DFT results

When Zr2Rh4CoNi (space group No. 65) is calculated with DFT-r2SCAN, the density of states within about 0.2 eV of the Fermi level is 0.876 states/eV per atom.